C$_\text{O}$ in monoclinic HfO$_2$ in #14 was studied in r²SCAN, where its metastable (5+/4+) level relative to the valence band maximum equals 0.58 eV, its metastable (3+/2+) level relative to the valence band maximum equals 2.12 eV, its metastable (2+/+) level relative to the valence band maximum equals 1.99 eV, its metastable (+/0) level relative to the valence band maximum equals 2.31 eV, its metastable (0/-) level relative to the valence band maximum equals 1.99 eV and its metastable (-/2-) level relative to the valence band maximum equals 2.26 eV.
The (Vac$_\text{O}$ + H$_\text{i}$) complex in hexagonal GeO$_2$ was studied in r²SCAN, where its metastable (2+/+) level relative to the valence band maximum equals 0.58 eV, its metastable (+/0) level relative to the valence band maximum equals 3.77 eV and its metastable (0/-) level relative to the valence band maximum equals 3.64 eV.
The (Ga$_\text{Hf}$ + Sc$_\text{Hf}$) complex in Hf1 O4 Zr1 in #7 (an ordered alloy) was studied in HSE (remark: the host may rearrange around Ga_Hf–Sc_Hf(0)), where its metastable (0/-) level relative to the valence band maximum equals 1.43 eV and its metastable (0/-) level's depth below the conduction band minimum equals 4.15 eV.
Within HSE, the (N$_\text{O}$ + N$_\text{O}$) complex in rutile SnO$_2$ in #136 is found to have a metastable (2+/+) level relative to the valence band maximum of 2.17 eV, a metastable (2+/+) level's depth below the conduction band minimum of 0.67 eV, a metastable (+/0) level relative to the valence band maximum of 1.75 eV and a metastable (+/0) level's depth below the conduction band minimum of 1.09 eV.